Simulation summary

wurtzite Zn0.67Mg0.33O with La on 4.17% of the cation sites and compensating vacancies on 2.08% of the cation sites, stress-free, one quasi-random Zn29Mg16La2O48 cell | r2SCAN+rVV10 | mean Born effective charge of O (perpendicular to c) -2.01 e | mean Born effective charge of O (along c) -2.07 e